hybrid DFT (HSE06) gives Re on Al's site in Al4Sb3As in P-43m (an ordered alloy) a maximum stable charge state of 1 e and a minimum stable charge state of -1 e.
r²SCAN+rVV10 with HSE06 band edges predicts that an I dopant on a Se site in paraguanajuatite (bismuth triselenide) (at the 6c position, 3 × Bi at ⟨d⟩ = 2.85 Å) (remark: a further charge may be stable; this method missed its lab check) has a maximum stable charge state of 1 e and a minimum stable charge state of 0.00 e.
DD-RSH-CAM predicts that N in an interstitial position in rhombohedral bismuth(III) telluride in R-3m, no. 166 (remark: a lower state may be missing; this method missed its lab check) has a maximum stable charge state of 0.00 e and a minimum stable charge state of -1 e.
r²SCAN+rVV10 with HSE06 band edges gives Au on Sb's site in BiSbTe3 in P2/m (an ordered alloy) (remark: a further charge may be stable; this method missed its lab check) a maximum stable charge state of -1 e and a minimum stable charge state of -2 e.
r²SCAN with HSE06 band edges gives a Pt dopant on a Zn site in MgZn7Se8 in F-43m, no. 216 (ordered alloy, Wyckoff position 4b, coordinated by 4 Se at an average distance of 2.47 Å) a maximum stable charge state of 1 e.
hybrid DFT (HSE06) gives an Er dopant on a Ba site in rhombohedral barium titanium oxide (remark: a further charge may be stable; this method missed its lab check) a maximum stable charge state of 1 e and a minimum stable charge state of 0.00 e.
DD-RSH-CAM gives Li in an interstitial position in In3AlAs4 in P-43m, no. 215 (atomically ordered alloy) (remark: a lower state may be missing; this method missed its lab check) a maximum stable charge state of 1 e and a minimum stable charge state of 0.00 e.
hybrid DFT (HSE06) predicts that a Re dopant on a W site in tungstic oxide in P2_1/c, no. 14 (remark: a lower state may be missing; a further charge may be stable) has a maximum stable charge state of 1 e and a minimum stable charge state of -1 e.
r²SCAN with HSE06 band edges predicts that Ta on Mg's site in MgZn3Se4 in P-43m (an ordered alloy) (remark: a further charge may be stable) has a maximum stable charge state of 3 e and a minimum stable charge state of 0.00 e.
DD-RSH-CAM predicts that Be on Cd's site in wurtzite CdS in P63mc (remark: a further charge may be stable) has a maximum stable charge state of 2 e and a minimum stable charge state of 0.00 e.
hybrid DFT (HSE06) gives a Sc dopant on a Pb site in rock-salt lead sulphide (remark: a further charge may be stable; this method missed its lab check) a maximum stable charge state of 1 e and a minimum stable charge state of 0.00 e.
hybrid DFT (HSE06) gives a Rh dopant on an Al site in InAl3P4 in P-43m, no. 215 (atomically ordered alloy) (remark: a charge may not be stable) a maximum stable charge state of 2 e.
DD-RSH-CAM predicts that an In dopant on a Hf site in monoclinic hafnium dioxide in P2_1/c, no. 14 (remark: a further charge may be stable; this method missed its lab check) has a maximum stable charge state of 2 e.
r²SCAN+rVV10 with HSE06 band edges gives Zn in an interstitial position in B1 lead(II) selenide (remark: a further charge may be stable; a lower state may be missing; this method missed its lab check) a maximum stable charge state of 2 e and a minimum stable charge state of 0.00 e.
DD-RSH-CAM gives a Bi dopant on a B site in zinc-blende boron monophosphide (remark: a further charge may be stable) a maximum stable charge state of 2 e and a minimum stable charge state of 0.00 e.
DD-RSH-CAM predicts that Si in an interstitial position in cadmium(II) telluride (remark: a charge may not be stable; a lower state may be missing; the guest may have taken a host atom's site; this method missed its lab check) has a maximum stable charge state of 4 e.
r²SCAN with HSE06 band edges gives C in an interstitial position in orthorhombic lead zirconium oxide (remark: a lower state may be missing; a further charge may be stable) a maximum stable charge state of 4 e and a minimum stable charge state of -2 e.
DD-RSH-CAM gives Li on Al's site in zinc-blende AlP in F-43m (remark: a further charge may be stable) a maximum stable charge state of 1 e and a minimum stable charge state of -2 e.
r²SCAN with HSE06 band edges predicts that a Br dopant on an O site in LiNbO3-type lithium metatantalate (remark: a further charge may be stable; this method missed its lab check) has a maximum stable charge state of 5 e and a minimum stable charge state of 0.00 e.
hybrid DFT (HSE06) predicts that a Cd dopant on an Al site in InAl7N8 in Cm, no. 8 (atomically ordered alloy, substitution at the 2a Wyckoff site, 4 neighbouring N atoms, average site–N distance 1.91 Å) (remark: a further charge may be stable; not checked against measurements) has a maximum stable charge state of 1 e.
r²SCAN with HSE06 band edges gives a F dopant on a S site in Zn4SeS3 in P-43m, no. 215 (atomically ordered alloy) (remark: this method missed its lab check) a maximum stable charge state of 1 e and a minimum stable charge state of -1 e.
DD-RSH-CAM predicts that interstitial Mn in beta-MoSi2 in P6222 (remark: a lower state may be missing; a charge may not be stable; a further charge may be stable; this method missed its lab check) has a maximum stable charge state of 1 e and a minimum stable charge state of -1 e.
hybrid DFT (HSE06) predicts that Li on Sb's site in orthorhombic Sb2Se3 in Pnma (on the 4c site with 6 Se neighbours at a mean 2.95 Å) (remark: a further charge may be stable) has a maximum stable charge state of 0.00 e and a minimum stable charge state of -2 e.
DD-RSH-CAM gives interstitial Li in GaAl3P4 in P-43m (an ordered alloy) (remark: a lower state may be missing; this method missed its lab check) a maximum stable charge state of 1 e and a minimum stable charge state of 0.00 e.